Ti2Pb6SrBa7O24 (R32) (gap: HSE06, wavelength: 589, thickness: 500) was studied in r²SCAN with independent particles and HSE06's gap, where absorption reaches 1 per μm (remark: 0.37 eV above the gap), where its absorption onset (α = 1 μm⁻¹) equals 2.28 eV.

Within DFT-HSE06, AgSr2LiSe2F2 (P-4m2) is found to have a magnetic moment per atom of 0.00 μB/atom.